Calculations on rhombohedral HfTaC2 (No. 166) (-3% biaxial strain in the (10-10) plane, other dimensions held) with r2SCAN (remark: doubtful) yield a strain energy per atom of 52.94 meV per atom.
Calculations on In5P4Sb (I-4m2) (-0.75% uniaxial strain along [001]) with PBEsol yield a strain energy per atom of 0.232 meV per atom and a σ (uniaxial, tension positive) of -0.369 GPa.